DFT results

Ag2Pt3Zn [P4/mmm] was studied in HSE06, where its theoretical band-gap energy equals 0.00 eV.